r²SCAN predicts that NiPt2Sn8 (P-1) has a Sn 5p orbital occupancy per atom of 2.4 and a mean energy of the filled tin 5p states measured from the Fermi level of -3.35 eV.
r²SCAN gives Na2AgRhF8 (Cmmm) an E_hull of 19 meV atom⁻¹, an E_coh per atom of 3.55 eV per atom and a theoretical density of 4.03 g/cm^3.
r2SCAN+U predicts that CaSnVF6 (P-31c) has a Vzz(Ca) of 2.46 ×10²¹ V/m², a calcium electric field gradient (EFG) asymmetry parameter of 0.00, a magnitude of the Ca quadrupole coupling constant of 2.43 MHz, a max. NQR freq. (Ca) of 0.520 MHz, a Vzz(Sn) of 0.47 ×10²¹ V/m² and a tin electric field gradient (EFG) asymmetry parameter of 0.00.
r2SCAN+rVV10 gives C10H8ClN3O2 (P-1) a valence-band hole effective mass at an angle of 8° to c of 3.0 mₑ and a hole mass mh at 9 degrees from [110] of 5.6 mₑ.
r²SCAN predicts that La3MnAl3Ge2 (P-62m) has an average atomic basin volume of lanthanum from Bader analysis of 22.9 Å3, an average atomic basin volume of manganese from Bader analysis of 20.7 Å3, an average atomic basin volume of aluminum from Bader analysis of 19.2 Å3 and an average atomic basin volume of germanium from Bader analysis of 29.1 Å3.
r²SCAN predicts that Cs2ScTe3O12 (R-3m) has a ρ × λ (worst axis) of 115 ×10⁻¹⁶ Ω m² and a current spin polarization of -100 %.
r2SCAN+rVV10 predicts that NiPdTe4 (P2/m) has a nickel 3d density of states at the Fermi energy per eV per nickel atom of 0.56, a palladium 4d density of states at the Fermi energy per eV per palladium atom of 0.29, a tellurium 5s density of states at the Fermi energy per eV per tellurium atom of 0.030 and a tellurium 5p density of states at the Fermi energy per eV per tellurium atom of 0.44.
r²SCAN predicts that YRh4ZnIn2 (P4/mmm) has a real permittivity ε′ at 633 nm of 0.61 and an imaginary part of the dielectric function at 633 nm of 22.